DFT results

With r2SCAN, we obtain for KCuNiO3 (space group C2/c, monoclinic) a formation enthalpy of -1.12 eV atom⁻¹.

Calculations on Na2LiDyCl6 (space group R3, rhombohedral) with r2SCAN yield an average volume per atom of 24.3 Å^3/atom.